VIr (space group P21/m); SOGGA11; DOS within ~0.2 eV of EF: 1.132 states/eV per atom; Fermi velocity averaged over the Fermi surface: 2.877 10⁵ m/s
Sc2YAlO6 (space group R-3); PBEsol; lowest ω_opt(Γ) (< 0 if imaginary): 148.0 cm^-1; average electronic part of the relative permittivity: 4.250; κl,avg (300 K): 10.25 W/(m·K); phonon thermal conductivity perpendicular to the c-axis at 300 K: 11.04 W/(m·K); c-axis lattice thermal conductivity at 300 K: 8.670 W/(m·K); average lattice thermal conductivity of the isotopically pure crystal at 300 K: 10.26 W/(m·K)
Ba₂CaWO₆ (space group C2/m), uniaxial strain ∥ [001]: +2%; rev-vdW-DF2; E_strain: 3.158 meV atom⁻¹; tension-positive uniaxial stress: 3.043 GPa
Sr₂RuH₆ (space group Fm-3m), (001) plane strained biaxially by +3%; HSE06; computed direct band gap: 3.614 eV